DFT results

Task: estimate the HSE06 on r²SCAN geometries result for an O atom (bonded to 1 In and 2 Ga; 3.88 Å from the defect) at interstitial H (charge -1; as a hydroxyl; nearest metals In at 2.6 Å, In at 2.7 Å, In at 2.9 Å, Ga at 3.1 Å and In at 3.3 Å) in a-InGaZnO$_4$ at a low density of 5.53 g/cm³ (remark: such values missed their lab check; a learned potential made the glass; metals trap two of the electrons, and in HSE06 such forms are almost never as stable as charge +1).
Answer: ¹⁷O C_Q 5.29 MHz